Calculated properties

Task: estimate the HSE06 on r2SCAN geometries result for an O atom (bonded to 3 Ga at 1.86 to 1.94 Å) in a-InGaO (In:Ga = 1:1) (defect-free, quenched sample 1) (remark: such values missed their lab check; a learned potential made the glass).
Answer: ¹⁷O NMR quadrupolar coupling parameter C_Q 6.67 MHz